At the GGA-PBEsol level, Ga2Al2PN3 (P3m1) shows a density of states within about 0.2 eV of the Fermi level of 0.071 states/eV per atom, a shear modulus (Hill average) of 69.30 GPa, a Young's modulus (Hill average) of 179.6 GPa, an elastic constant C11 of 239.4 GPa, an elastic constant C12 of 100.2 GPa and an elastic constant C13 of 86.51 GPa. According to DFT-LDA, YAg2Zn2 (I4/mmm) ((110) in-plane biaxial strain of -1.2%) has a density of states within about 0.2 eV of the Fermi level of 0.549 states/eV per atom. At the r²SCAN level, Ti4AgZn (P4/mmm) shows a density of states within about 0.2 eV of the Fermi level of 0.637 states/eV per atom, a Drude plasma energy (mean over directions) of 2.922 eV, a Drude plasma energy (in the basal plane) of 2.874 eV, a Drude plasma energy (along c) of 3.016 eV, a resistivity times mean free path, ρλ (mean over directions) of 18.69 10⁻¹⁶ Ω m² and a resistivity times mean free path, ρλ (in the basal plane) of 19.65 10⁻¹⁶ Ω m². At the HSE12s level, WPt5 (P-62m) (P = 6 GPa) shows a density of states within about 0.2 eV of the Fermi level of 0.800 states/eV per atom. At the r²SCAN level, CaIn3 (Fm-3m) (remark: doubtful) shows a density of states within about 0.2 eV of the Fermi level of 0.530 states/eV per atom and a mean Fermi velocity of 9.587 10⁵ m/s. At the M11-L level, HfAu5Al (P4/mmm) (same cell size and shape as HfPt5Al) shows a density of states within about 0.2 eV of the Fermi level of 0.685 states/eV per atom. At the GGA-PBEsol level, AlSnS2 (R-3m) shows a density of states within about 0.2 eV of the Fermi level of 0.176 states/eV per atom, a mean Fermi velocity of 8.675 10⁵ m/s, a shear modulus (Hill average) of 26.97 GPa, a Young's modulus (Hill average) of 71.66 GPa, an elastic constant C11 of 124.2 GPa and an elastic constant C12 of 42.32 GPa. According to r2SCAN+D3(BJ), BaIr (R-3m) (at 4 GPa) has a density of states within about 0.2 eV of the Fermi level of 0.724 states/eV per atom, a mean Fermi velocity of 2.763 10⁵ m/s and a largest spin moment on one atom of 0.000 μB. At the r²SCAN level, SrAu2InSn (Imm2) shows a density of states within about 0.2 eV of the Fermi level of 0.446 states/eV per atom. According to PBEsol+SOC, YRhAgZn (F-43m) has a density of states within about 0.2 eV of the Fermi level of 0.578 states/eV per atom and a mean Fermi velocity of 5.476 10⁵ m/s. At the HSE level, RuCu4Al5 (P4/mmm) shows a density of states within about 0.2 eV of the Fermi level of 0.187 states/eV per atom. At the OFR2 level, WPd2 (Immm) shows a density of states within about 0.2 eV of the Fermi level of 0.567 states/eV per atom and a mean Fermi velocity of 4.991 10⁵ m/s.